First-principles data

Task: estimate the DD-RSH-CAM result for Ba_Rb (4-fold site) in Rb₂PdO₂ (space group Cmc2₁) (substitution level 1/12).
Answer: M_tot per cell 1 μ_B and maximum local spin moment 0.511 μ_B

Q: What does rMS-RPBEl give for Hf substituting for Sr in SrPdZnGa (space group R3m) (1 in 8) (remark: doubtful: it includes the strain energy of another functional's geometry)?
A: The energy of substitution is 1.72 eV.

Q: What does DFT-r2SCAN give for a neutral Mg-on-Ca antisite in CaMg2La (space group Fm-3m) (32-atom cell)?
A: The density of states within about 0.4 eV of the Fermi energy is 0.791 states/eV per atom.

Q: What does DFT-r2SCAN give for TaPtIn (space group F4̄3m)?
A: The isotropic aggregate VP is 4.486 km s⁻¹, the transverse sound velocity vt of the polycrystalline aggregate is 2.320 km s⁻¹ and the Debye temperature derived from elastic moduli is 284.5 K.

Q: What does DFT-HSE06 give for Fe₃Co₂Pd (space group P4/mmm) (remark: doubtful: it includes the strain energy of another functional's geometry)?
A: The formation energy per atom is -0.36 eV atom⁻¹.

Task: estimate the DFT-HSE06 result for Sc_Ti in Ti₂Pt₂GaSb (space group I4̄2d) (substitution level 1/8).
Answer: calculated largest gap near EF 1.243 eV and calculated energy gap between occupied and unoccupied states 0.000 eV

Task: estimate the DFT-r2SCAN result for Pd₇AuIn₄ (space group Cm) (well-separated dopants) (remark: doubtful: the reference from which the result counts may be unsound).
Answer: pair association energy (negative favors association) 0.098 eV

Q: What does BEEF-vdW give for a (110) film of Co2Pt (about 7 Å thick ({100} on the underlying cubic axes), with Fe for the outermost Co)?
A: The density of states within about 0.2 eV of the Fermi energy is 1.152 states/eV per atom, the degree of spin polarisation around EF is -63.15 % and the maximum local spin moment is 2.936 μ_B.